Pb7SnTe8 (Fm-3m) by derived from perturbation theory for the dielectric response (r2SCAN) => greatest of the three principal refractive indices 5.05, ⟨Z*⟩(Sn) 6.38 e
trigonal InSe3Si (P-31m) by derived from perturbation theory for the dielectric response (r2SCAN) => greatest of the three principal refractive indices 2.94, ⟨Z*⟩(In) 3.45 e